Computed values

* Ta3WS8, 2D slab: GGA-PBE (remark: doubtful) density of states within about 0.4 eV of the Fermi energy 0.516 states/eV per atom
* monoclinic TiSi3O8 (C2/m, #12): GGA-PBE cell parameter a 8.632 Å, lattice constant b 5.560 Å, unit-cell edge length c 4.341 Å